Calculations on BiGa3(0001) (space group P63/mmc) (11.5 Å film) with GGA-PBEsol (remark: doubtful) yield a density of electronic states g(E) within roughly 0.2 eV on either side of the Fermi level of 0.451 states/eV per atom. With r²SCAN, we obtain for Ni3PtFe3(100) (space group I4mm) (6.4 Å film) a density of electronic states g(E) within roughly 0.2 eV on either side of the Fermi level of 0.732 states/eV per atom, a spin polarization near the Fermi level of -52.77 % and a largest local spin magnetic moment μ_spin of 3.288 μ_B.